DFT results

SiHCl<sub>2</sub> on Si-terminated CoSi<sub>2</sub>(111) with 3.6 preadsorbed CO per nm², 1.12 nm² cell by RPBE//rev-vdW-DF2 (remark: the same calculation in rev-vdW-DF2 missed its lab check on clean surfaces) => formation energy (against HCl(g), SiH4(g) and H2(g)) -1.27 eV, change in adsorption energy from the clean surface (positive if weaker) 0.47 eV
interstitial hydrogen in amorphous indium tin zinc oxide (In:Sn:Zn = 3:1:2), mean over 3 sites with 1 In + 1 Sn around the site, Fermi level at the conduction band minimum, against ½H2 by DFT-HSE06 (remark: a learned potential made the glass; not checked against measurements) => formation energy (charge -1, counting only the hydride at -1) 1.36 eV
SiCl2N(CH3)2 adsorbed on Mo/Si-terminated tetragonal MoSi2(110) by optB88-vdW//rev-vdW-DF2 (remark: the same calculation in rev-vdW-DF2 missed its lab check; some starts fell apart, so it may be short-lived) => formation energy (against CH4(g), NH3(g), SiH4(g), HCl(g) and H2(g)) -2.15 eV
Al(dmap)(CH3) adsorbed on Al-terminated NiAl(100), dmap: 1-dimethylamino-2-propoxide by r2SCAN+rVV10//rev-vdW-DF2 (remark: the same calculation in rev-vdW-DF2 missed its lab check; some starts fell apart, so it may be short-lived) => formation energy (against Al(s), CH4(g), H2O(g), NH3(g) and H2(g)) 2.27 eV
Ir(PF<sub>3</sub>) adsorbate on the Si-terminated (011) surface of IrSi (axis setting b < a < c) precovered with 16.5 Si atoms per nm², 1.57 nm² cell by optB88-vdW//rev-vdW-DF2 (remark: the same calculation in rev-vdW-DF2 missed its lab check on clean surfaces; the surface itself rearranges; the layer rearranges into a higher form than its reference, and a lower one may exist) => formation energy (against Ir(s), HF(g), PH3(g) and H2(g)) -4.04 eV, change in adsorption energy from the clean surface (positive if weaker) -1.46 eV
CH<sub>2</sub>CH<sub>2</sub>OH on the (0001) surface of ruthenium precovered with 5.9 CH<sub>3</sub> species per nm², 1.02 nm² cell by r2SCAN+rVV10//rev-vdW-DF2 (remark: the same calculation in rev-vdW-DF2 missed its lab check on clean surfaces) => formation energy (against CH4(g), H2O(g) and H2(g)) 1.60 eV, change in adsorption energy from the clean surface (positive if weaker) 0.43 eV
interstitial N near the interface of SiO2 on Si3N4, 1.1 Å into the amorphous SiO2 from interface 2, bonded to 1 N + 1 Si at charge +1, bonded to 3 Si at charge -3, Fermi level at the VBM of amorphous Si3N4, against N2 molecules by HISS (remark: one site in one model; its depth differs with its charge; not checked against measurements) => formation energy (charge +1) 2.43 eV
TaF/TaSi<sub>2</sub>(10-12) (Si-terminated, Si precoverage 15.7 nm⁻²), 1.53 nm² cell by rev-vdW-DF2 (remark: this method missed its lab check on clean surfaces; the layer has a lower arrangement that the search missed; the layer is metastable) => formation energy (against Ta(s), HF(g) and H2(g)) -2.17 eV
amorphous gallium zinc oxide (5:1 Ga:Zn) with one O replaced by F, at an O site originally bonded to Ga at 1.81 Å, Ga at 1.92 Å, Zn at 2.02 Å, Fermi level at the conduction band minimum, against ½F2 and ½O2 by DFT-r2SCAN (remark: a learned potential made the glass; not checked against measurements; one site in one model; the ion has left its site, so it's more like an interstitial near a neutral vacancy) => formation energy (charge -1) 0.63 eV
oxygen vacancy in amorphous In–Ga–Zn–O (In:Ga:Zn = 1:3:6), mean over 4 sites with 1 Ga + 2 Zn around the O site, Fermi level at the conduction band minimum, against ½O2 by DFT-HSE06 (remark: a learned potential made the glass; not checked against measurements) => formation energy (charge +2) 3.43 eV
CH<sub>2</sub>NCH adsorbed on η2-CuAl(001) terminated by Al and Cu (axes b < c < a) by r2SCAN+rVV10//rev-vdW-DF2 (remark: the same calculation in rev-vdW-DF2 missed its lab check) => formation energy (against CH4(g), NH3(g) and H2(g)) 2.66 eV
an O vacancy near the interface of orthorhombic HfO2(100) on amorphous Al2O3, 5.8 Å into the orthorhombic HfO2 from interface 2, at a site bonded to 3 Hf, Fermi level at the VBM of orthorhombic HfO2, against O2 molecules by DFT-r2SCAN (remark: one site in one model; not checked against measurements) => formation energy (charge +2) 0.62 eV, formation energy (charge +1) 3.50 eV, formation energy (charge 0) 6.89 eV, formation energy (charge -1) 11.46 eV, formation energy (charge -2) 16.00 eV
SiH<sub>3</sub>SiH<sub>2</sub>SiH<sub>2</sub> on Si-terminated NiSi<sub>2</sub>(111) with 1.7 preadsorbed PF<sub>3</sub> per nm², 1.15 nm² cell by r2SCAN+rVV10//rev-vdW-DF2 (remark: the same calculation in rev-vdW-DF2 missed its lab check on clean surfaces; an adsorbed state may be short-lived) => formation energy (against SiH4(g) and H2(g)) -0.87 eV
CH<sub>2</sub>CCHC(CH)O on Al/Ru-terminated RuAl(110) by r2SCAN+rVV10//rev-vdW-DF2 (remark: the same calculation in rev-vdW-DF2 missed its lab check; the slab's lower magnetic state isn't used) => formation energy (against CH4(g), H2O(g) and H2(g)) 5.74 eV
fluorine-on-oxygen substitutional defect in amorphous indium-gallium-zinc oxide (In:Ga:Zn molar ratio of 2:3:1), at an O site originally bonded to Ga at 1.86 Å, Ga at 1.87 Å, In at 2.30 Å, Fermi level at the conduction band minimum, against ½F2 and ½O2 by DFT-r2SCAN (remark: a learned potential made the glass; not checked against measurements; one site in one model; includes a lasting rearrangement of the glass) => formation energy (charge +1) -0.94 eV
missing W atom near the interface between an amorphous Al<sub>2</sub>O<sub>3</sub> overlayer and monolayer WSe<sub>2</sub>, 3.2 Å into the monolayer WSe2 from interface 2, at a site bonded to 6 Se, Fermi level at the VBM of monolayer WSe2, against bcc W by HSE06+D3(BJ) (remark: one site in one model; a hybrid's energy for a metal is a doubtful reference; not checked against measurements) => formation energy (charge +1) 6.17 eV, formation energy (charge 0) 6.05 eV